Simulation summary

- NTi, on the lattice of TiC: MACE-MPA-0 (machine-learned potential) bulk modulus 202 GPa; vs measured: unstrained NTi (rock salt (B1), Fm-3m): bulk modulus = 288 GPa
- LaOs3Sn2 in P6/mmm: PET-OMat-S (machine-learned potential) bulk modulus 158 GPa
- Se2Sn in P63mc, on the lattice of SnS2: PBE+D3(BJ) bulk modulus 67 GPa
- Te-I: PBE (remark: doubtful) bulk modulus 24 GPa; vs measured: bulk modulus = 23 GPa (298 K)